DFT results

With DFT-r2SCAN, we obtain for orthorhombic Nb-Au compound NbAu (Cmme) a cell volume per atom of 17.7 Å3/atom.